Computed values

According to GGA-PBEsol, a neutral Co vacancy in NbMnCoGa (F-43m) (32-atom cell) (remark: doubtful: the average over energy may be far from the value at the Fermi level itself, and can even change the other way) has a density of electronic states g(E) within roughly 0.4 eV on either side of the Fermi level of 1.091 states/eV per atom. According to r²SCAN, a neutral H interstitial in Pt8Cu (I4/mmm) (27-atom cell) has a density of electronic states g(E) within roughly 0.4 eV on either side of the Fermi level of 1.120 states/eV per atom. At the HSE level, the point defect Cu_Pd (q = 0) in Cu1 La1 Pd1 Zn1 (R3m) (simulation box of 32 atoms) shows a density of electronic states g(E) within roughly 0.4 eV on either side of the Fermi level of 0.506 states/eV per atom. According to r²SCAN, the point defect Ga_Rh (q = 0) in Ga1 Rh1 Y1 (Pnma) (simulation box of 24 atoms) has a density of electronic states g(E) within roughly 0.4 eV on either side of the Fermi level of 0.505 states/eV per atom. At the TM level, the point defect Ga_i (q = 0) in Ga5 Sc1 Zn1 (P4/mmm) (simulation box of 28 atoms) shows a density of electronic states g(E) within roughly 0.4 eV on either side of the Fermi level of 0.363 states/eV per atom. According to r²SCAN, the point defect Cu_Rh (site 3 of 3) in Pt2 Rh3 Ru5 (P3m1) (8.33% Cu doping) has a density of electronic states g(E) within roughly 0.4 eV on either side of the Fermi level of 1.122 states/eV per atom. According to r²SCAN, Mg substituting for Sc (next to 4 Ag, 3 Ga and 1 Zn) in Sc4Ag2ZnGa (R-3m) (1 in 16) has a density of electronic states g(E) within roughly 0.4 eV on either side of the Fermi level of 0.705 states/eV per atom. According to r²SCAN, Al3 Li2 Ni1 Zr3 (P-62m) has a density of electronic states g(E) within roughly 0.4 eV on either side of the Fermi level of 0.517 states/eV per atom. According to GGA-PBEsol, Cd4 S4 Se1 Sn1 (R3m) (remark: doubtful: it relaxed to a cell whose proportions differ from the given one's by over 8%) has a density of electronic states g(E) within roughly 0.4 eV on either side of the Fermi level of 0.103 states/eV per atom. At the HSE level, the point defect O_i (q = 0) in In1 Nb15 (Pm-3m) (simulation box of 32 atoms) shows a density of electronic states g(E) within roughly 0.4 eV on either side of the Fermi level of 0.816 states/eV per atom. At the r2SCAN-L level, B1 Sn3 Zr5 (P63/mcm) shows a density of electronic states g(E) within roughly 0.4 eV on either side of the Fermi level of 0.613 states/eV per atom. At the rVV10 level, the point defect Se_Pt (q = 0) (site 1 of 5) in Pt5 S1 Se8 Te1 (P3m1) (simulation box of 45 atoms) shows a density of electronic states g(E) within roughly 0.4 eV on either side of the Fermi level of 0.309 states/eV per atom. According to DFT-LDA, a neutral Mo-on-Ir antisite in MoIrSi (Pnma) (24-atom cell) has a density of electronic states g(E) within roughly 0.4 eV on either side of the Fermi level of 0.674 states/eV per atom. According to BEEF-vdW, Hf2FeIr (Fm-3m) has a density of electronic states g(E) within roughly 0.4 eV on either side of the Fermi level of 0.522 states/eV per atom, a spin polarisation near the Fermi level of 44.10 % and a maximum local spin moment of 1.361 Bohr magnetons. At the r2SCAN+D3(BJ) level, the point defect Cl_S (next to 3 Ti) in Mo1 S2 Se2 Ti1 (P3m1) (1 in every 8 substituted) shows a density of electronic states g(E) within roughly 0.4 eV on either side of the Fermi level of 0.322 states/eV per atom. At the GGA-PBEsol level, a neutral Cr-on-Te antisite (next to 2 Cr and 1 V) in InCr3VTe8 (R3m) (26-atom cell) shows a density of electronic states g(E) within roughly 0.4 eV on either side of the Fermi level of 0.405 states/eV per atom, a spin polarisation near the Fermi level of 61.42 %, a total spin magnetic moment of the cell of 27.46 Bohr magnetons and a maximum local spin moment of 4.043 Bohr magnetons. According to HSE, the point defect Cu_Cr in C3 Cr2 La2 (C2/m) (1 in every 8 substituted) has a density of electronic states g(E) within roughly 0.4 eV on either side of the Fermi level of 0.421 states/eV per atom. According to GGA-PBEsol, the point defect V_Fe (q = 0) (site 1 of 6) in Fe14 Ge1 Zn1 (Cmmm) (simulation box of 32 atoms) has a density of electronic states g(E) within roughly 0.4 eV on either side of the Fermi level of 0.948 states/eV per atom, a spin polarisation near the Fermi level of -4.27 %, a total spin magnetic moment of the cell of 58.73 Bohr magnetons and a maximum local spin moment of 2.473 Bohr magnetons. At the r²SCAN level, the point defect Mo_W in C1 Cr2 N3 W2 (P-6m2) (5.56% Mo doping) shows a density of electronic states g(E) within roughly 0.4 eV on either side of the Fermi level of 0.552 states/eV per atom. According to GGA-PBEsol, the point defect O_N in N1 Na3 (Pm-3m) (1 in every 8 substituted) has a density of electronic states g(E) within roughly 0.4 eV on either side of the Fermi level of 0.224 states/eV per atom. According to N12, Nb1 O8 Ta1 Ti2 (Cm) has a density of electronic states g(E) within roughly 0.4 eV on either side of the Fermi level of 0.614 states/eV per atom. According to r²SCAN, Ag substituting for Ru in Mg2RuGa (P63/mmc) (1 in 8) has a density of electronic states g(E) within roughly 0.4 eV on either side of the Fermi level of 0.522 states/eV per atom. At the r2SCAN+SOC level, the point defect V_Te (q = 0) (site 3 of 3) in Cu2 Ge1 Te3 (Cc) (simulation box of 36 atoms) shows a density of electronic states g(E) within roughly 0.4 eV on either side of the Fermi level of 0.182 states/eV per atom. According to r²SCAN, the point defect Hg_Zn in Cu1 Ga1 Y4 Zn2 (R-3m) (1 in every 8 substituted) has a density of electronic states g(E) within roughly 0.4 eV on either side of the Fermi level of 0.724 states/eV per atom. According to GGA-PBEsol, the point defect V_Se (q = 0) (site 1 of 3) in Pd1 Pt1 Se3 Te1 (Pc) (simulation box of 24 atoms) has a density of electronic states g(E) within roughly 0.4 eV on either side of the Fermi level of 0.400 states/eV per atom. At the vdW-DF-C09 level, the point defect Cu_Pd in Al3 Ba1 Pd2 (P6/mmm) (1 in every 12 substituted) shows a density of electronic states g(E) within roughly 0.4 eV on either side of the Fermi level of 0.590 states/eV per atom. At the r²SCAN level, Mg3 Pt2 Sn2 (P63/mmc) shows a density of electronic states g(E) within roughly 0.4 eV on either side of the Fermi level of 0.295 states/eV per atom. According to HISS, Al2 Ir1 Mo12 Ni1 (Pmm2) (remark: doubtful: the average over energy may be far from the value at the Fermi level itself, and can even change the other way) has a density of electronic states g(E) within roughly 0.4 eV on either side of the Fermi level of 0.595 states/eV per atom. At the r²SCAN level, Co8 Sc3 Zr1 (R3m) (remark: doubtful: the cells may be in different spin or electronic states, so their differences needn't come from the stated change) shows a density of electronic states g(E) within roughly 0.4 eV on either side of the Fermi level of 1.246 states/eV per atom. At the optB88-vdW level, a neutral Sc vacancy in ScSe (P63/mmc) (32-atom cell) shows a density of electronic states g(E) within roughly 0.4 eV on either side of the Fermi level of 0.509 states/eV per atom. According to GGA-PBEsol, the point defect V_Cs (q = 0) in Cl6 Cs2 Os1 (Fm-3m) (simulation box of 36 atoms) has a density of electronic states g(E) within roughly 0.4 eV on either side of the Fermi level of 0.454 states/eV per atom, a spin polarisation near the Fermi level of -90.47 %, a total spin magnetic moment of the cell of 9 Bohr magnetons and a maximum local spin moment of 1.553 Bohr magnetons. According to GGA-PBEsol, the point defect Sb_Sn in Ir1 Mg1 Ru1 Sn1 (F-43m) (25% Sb doping) has a density of electronic states g(E) within roughly 0.4 eV on either side of the Fermi level of 0.296 states/eV per atom.